Simulation summary

Within PBE0, N on O's site next to P on Si's site in ZrSiO4 (I41/amd) (remark: N_O–P_Si(+5) may not be converged; the host may rearrange around N_O–P_Si(+3); the host may rearrange around N_O–P_Si(+5)) is found to have a transition level above valence band (+5/+3) of 0.92 eV.
Within r²SCAN+U, a (010)-oriented thortveitite-type manganese(II) diarsenate surface (top layer Mn, then 2 O) is found to have an outer atoms move out from slab middle (Mn) of -0.29 Å.
Silicon at the aluminum position (SiAl) in delafossite silver aluminium oxide (R3̄m, #166) was studied in HSE06, where its transition level above valence band (+1/0) equals 2.73 eV and its transition level below conduction band (+1/0) equals 0.07 eV.
Within r²SCAN, the (001) surface of LaLuO3 (Pnma) (ending in 2 O over O) is found to have an empty surface states below conduction bottom of 1.20 eV and a tensile surface stress averaged over directions of 1.3 N/m.
Within HSE06, C on O's site next to Mg on Si's site in α-quartz SiO2 (P3221) (remark: C_O–Mg_Si(+2) has rearranged away from the named sites; C_O–Mg_Si(+2) may not be converged; C_O–Mg_Si(+1) may not be converged) is found to have a transition level above valence band (+2/+1) of 3.17 eV and a transition level below conduction band (+2/+1) of 4.62 eV.
Ge on In's site next to Zn on In's site in bixbyite In2O3 (Ia-3) was studied in HSE06 (remark: shallow levels aren't counted), where its highest stable charge equals 1 e and its lowest stable charge equals 0 e.
A magnesium vacancy defect (VMg) in Mg₆GeO₈ (Fm3̄m, #225) (in the growth limit that most favours this defect) was studied in r²SCAN with HSE06 band edges, where its formation energy with Fermi level at valence band top (charge +2) equals 3.01 eV, its formation energy with Fermi level at valence band top (charge +1) equals 3.70 eV, its formation energy with Fermi level at valence band top (charge -1) equals 5.40 eV and its formation energy with Fermi level at valence band top (charge -2) equals 7.90 eV.
The (010) surface of high-temperature clinoenstatite (MgSiO3) (C2/c) (ending in half a plane of O over Mg, from the bulk band edges) was studied in r²SCAN, where its electron affinity equals 2.5 eV.
Within r²SCAN+rVV10 with HSE06 band edges, antimony at the germanium position (SbGe) in PdGeSeS₂ (C2/m, #12) (in the growth limit that most favours this defect) is found to have a formation energy with Fermi level at valence band top (charge +1) of 0.28 eV, a formation energy with Fermi level at valence band top (charge 0) of 1.41 eV and a formation energy with Fermi level at valence band top (charge -1) of 2.97 eV.
The (0001) surface of LaTiSbO6 (P-31c) (ending in half a plane of La over 3 O) was studied in r²SCAN, where its outer atoms move out from slab middle (La) equals -0.57 Å.
a (112̄0)-oriented Sr₇ZrB₆O₁₈ surface (R3̄, #148) (top layer O, then a half-occupied layer of Sr and Sr, from the bulk band edges) was studied in HSE06, where its electron affinity equals -0.7 eV.
Copper on the germanium site (CuGe) in CuAgGeSe₃ (Cc, #9) (in the growth limit that most favours this defect) was studied in r²SCAN with HSE06 band edges (remark: further charges may be stable), where its formation energy with Fermi level in mid gap equals 1.02 eV.
Within r²SCAN, a (001)-oriented NiLaO₃ surface (Pnma, #62) (top layer 2 O, then O) is found to have a surface energy of 1.4 J/m².
A silver vacancy defect (VAg) in AgBaSeF (P4/nmm, #129) was studied in r²SCAN with HSE06 band edges, where its transition level above valence band (0/-1) equals 0.07 eV and its transition level below conduction band (0/-1) equals 2.19 eV.
Within r²SCAN+rVV10, TaRbOCl₄ (C2, #5) is found to have a volume of 24 Å³ per atom.
a (011)-oriented ZnGeAsP surface (I2₁2₁2₁, #24) (top layer a half-occupied layer of As, then Zn) was studied in r²SCAN, where its outer atoms move out from slab middle (As) equals -0.23 Å.
Within r²SCAN with HSE06 band edges, a zinc vacancy defect (VZn) in zinc orthosilicate-II (in the growth limit that most favours this defect) (remark: further charges may be stable) is found to have a formation energy with Fermi level at valence band top (charge +2) of 3.49 eV, a formation energy with Fermi level at valence band top (charge +1) of 4.52 eV, a formation energy with Fermi level at valence band top (charge 0) of 5.83 eV, a formation energy with Fermi level at valence band top (charge -1) of 6.09 eV and a formation energy with Fermi level at valence band top (charge -2) of 8.26 eV.
In2BrCl (Amm2) was studied in r²SCAN+rVV10, where its volume equals 30 Å³ per atom.
a (111)-oriented IrTiBa₂O₆ surface (Fm3̄m, #225) (top layer a half-occupied layer of Ir, then BaO₃) was studied in r²SCAN, where its surface energy equals 1.5 J/m².
An oxygen vacancy defect (VO) in Ti₄Sr₃BaO₁₂ (P4/mmm, #123) (Wyck. 2h, x/a = 0.5, y/b = 0.5, z/c = 0.25) was studied in DD-RSH-CAM (remark: further charges may be stable; By its imaginary polar vibration the perfect crystal would distort at 0 K, and these numbers are for the undistorted form), where its transition level above valence band (+2/+1) equals 4.20 eV, its transition level below conduction band (+2/+1) equals 0.00 eV, its transition level above valence band (+1/0) equals 4.20 eV and its transition level below conduction band (+1/0) equals 0.00 eV.
Carbon at the oxygen position (CO) in hexagonal lanthanum sesquioxide (P3̄m1, #164) was studied in r²SCAN (remark: the host may rearrange around C_O(+2)), where its transition level above valence band (+2/0) equals 2.18 eV.
a (102)-oriented V₃NbO₁₀ surface (P4̄m2, #115) (top layer O (out of VO), then O (out of NbO₃), a half-occupied layer of O, VO₂ (out of VO₃), V and VO, from the bulk band edges) was studied in r²SCAN+rVV10, where its electron affinity equals 6.5 eV.
Within r²SCAN with HSE06 band edges, interstitial H in MgGeN2 (Cm) is found to have a transition level above valence band (+1/-1) of 2.40 eV and a transition level below conduction band (+1/-1) of 0.36 eV.
Nitrogen at the selenium position (NSe) in ZnHgSe₂ (I4̄2d, #122) (in the growth limit that most favours this defect) was studied in r²SCAN+rVV10 with HSE06 band edges, where its formation energy with Fermi level at valence band top (charge +1) equals 4.01 eV, its formation energy with Fermi level at valence band top (charge 0) equals 3.91 eV and its formation energy with Fermi level at valence band top (charge -1) equals 3.93 eV.